Simulation summary

crystal	symmetry	functional	result
plutonium zirconium hydride (PuZrH$_4$)	P4/mmm	DFT-r2SCAN	minimum zirconium–hydrogen bond distance d$_{min}$ 2.09 Å; minimum plutonium–hydrogen bond distance d$_{min}$ 2.30 Å
Sr$_2$Ag$_4$In$_5$ intermetallic	Fmmm	DFT-r2SCAN	minimum silver–indium bond distance d$_{min}$ 2.79 Å; shortest In–In bond length 3.00 Å; minimum strontium–silver bond distance d$_{min}$ 3.41 Å
La3IrPt	C2/m	DFT-r2SCAN	minimum lanthanum–iridium bond distance d$_{min}$ 2.83 Å; minimum lanthanum–platinum bond distance d$_{min}$ 2.92 Å
CsZrSe2F	P21/m	r²SCAN+rVV10	minimum zirconium–fluorine bond distance d$_{min}$ 1.99 Å; minimum zirconium–selenium bond distance d$_{min}$ 2.63 Å; minimum cesium–fluorine bond distance d$_{min}$ 2.88 Å
Ti$_6$VIr$_5$ intermetallic	Cmmm	DFT-r2SCAN	minimum titanium–vanadium bond distance d$_{min}$ 2.64 Å; minimum titanium–iridium bond distance d$_{min}$ 2.66 Å
Rb2AgF4	I4/mmm	DFT-r2SCAN	minimum silver–fluorine bond distance d$_{min}$ 2.15 Å; minimum rubidium–fluorine bond distance d$_{min}$ 2.74 Å
manganese rhodium arsenide (MnRh$_2$As)	Immm	DFT-r2SCAN	minimum rhodium–arsenic bond distance d$_{min}$ 2.49 Å; minimum manganese–rhodium bond distance d$_{min}$ 2.64 Å
palladium bismuth antimonide (Pd$_2$BiSb)	Pbcm	DFT-r2SCAN	minimum palladium–antimony bond distance d$_{min}$ 2.72 Å; minimum palladium–bismuth bond distance d$_{min}$ 2.85 Å
yttrium cobalt fluoride (YCoF$_6$)	C2	r²SCAN+U	minimum cobalt–fluorine bond distance d$_{min}$ 1.90 Å; minimum yttrium–fluorine bond distance d$_{min}$ 2.17 Å
Zr$_2$CBi	R-3m	DFT-r2SCAN	minimum zirconium–carbon bond distance d$_{min}$ 2.33 Å; minimum zirconium–bismuth bond distance d$_{min}$ 3.17 Å
Gd$_3$In$_5$ intermetallic	Cmcm	DFT-r2SCAN	shortest In–In bond length 3.00 Å; minimum gadolinium–indium bond distance d$_{min}$ 3.11 Å
iron vanadium oxide (FeV$_2$O$_6$)	P4$_2$nm	r²SCAN+U	minimum vanadium–oxygen bond distance d$_{min}$ 1.78 Å; minimum iron–oxygen bond distance d$_{min}$ 1.97 Å
CoAsTe	P21/c	DFT-r2SCAN	minimum cobalt–arsenic bond distance d$_{min}$ 2.36 Å; minimum cobalt–tellurium bond distance d$_{min}$ 2.52 Å
C$_5$H$_3$CdN$_5$O$_2$	P2$_1$/c	r²SCAN+rVV10	minimum carbon–hydrogen bond distance d$_{min}$ 1.08 Å; shortest N–N bond length 1.15 Å; minimum carbon–oxygen bond distance d$_{min}$ 1.25 Å; minimum carbon–nitrogen bond distance d$_{min}$ 1.33 Å; minimum cadmium–nitrogen bond distance d$_{min}$ 2.24 Å
CeCuNTe	P4/nmm	DFT-r2SCAN	minimum cerium–nitrogen bond distance d$_{min}$ 2.30 Å; minimum copper–tellurium bond distance d$_{min}$ 2.64 Å
Ba$_4$Mg intermetallic	Cmme	DFT-r2SCAN	minimum barium–magnesium bond distance d$_{min}$ 3.64 Å
tantalum tungsten selenide (Ta$_4$WSe$_{10}$)	Cm	r²SCAN+rVV10	minimum tantalum–selenium bond distance d$_{min}$ 2.52 Å; minimum tungsten–selenium bond distance d$_{min}$ 2.56 Å
IrAuZn$_2$ intermetallic	P4/mmm	DFT-r2SCAN	minimum gold–zinc bond distance d$_{min}$ 2.68 Å; minimum iridium–zinc bond distance d$_{min}$ 2.68 Å
potassium yttrium neptunium sulfide (K$_4$Y$_3$NpS$_8$)	R-3m	r²SCAN+rVV10	minimum yttrium–sulfur bond distance d$_{min}$ 2.76 Å; minimum neptunium–sulfur bond distance d$_{min}$ 2.81 Å; minimum potassium–sulfur bond distance d$_{min}$ 3.14 Å
YIr$_3$ intermetallic	R-3m	DFT-r2SCAN	shortest Ir–Ir bond length 2.61 Å; minimum yttrium–iridium bond distance d$_{min}$ 3.04 Å
platinum rhodium selenide (Pt$_2$RhSe$_6$)	C2/m	r²SCAN+rVV10	minimum rhodium–selenium bond distance d$_{min}$ 2.47 Å; minimum platinum–selenium bond distance d$_{min}$ 2.51 Å
Li$_4$Cr$_2$Sn$_3$V$_3$O$_{16}$	P1	r²SCAN+U	minimum lithium–oxygen bond distance d$_{min}$ 1.74 Å; minimum vanadium–oxygen bond distance d$_{min}$ 1.81 Å; minimum chromium–oxygen bond distance d$_{min}$ 2.01 Å; minimum tin–oxygen bond distance d$_{min}$ 2.02 Å
Ti$_6$CO$_2$	Pnnm	DFT-r2SCAN	minimum titanium–oxygen bond distance d$_{min}$ 2.09 Å; minimum titanium–carbon bond distance d$_{min}$ 2.10 Å
Cu$_7$Se$_2$S$_2$	Cmmm	DFT-r2SCAN	minimum copper–sulfur bond distance d$_{min}$ 2.16 Å; minimum copper–selenium bond distance d$_{min}$ 2.46 Å